Task: estimate the r²SCAN result for WMo2 (P-3m1) (+0.5% biaxial strain in the (0001) plane).
Answer: volume 16 Å³/atom